Computed values

According to SevenNet-0 (machine-learned potential), MnGeN₂ in P3m1 (-2% (0001) biaxial strain) (remark: not the ground state) has a strain energy of 3.717 meV/atom and a direction-averaged in-plane stress σip (positive for tension) of -2.401 GPa.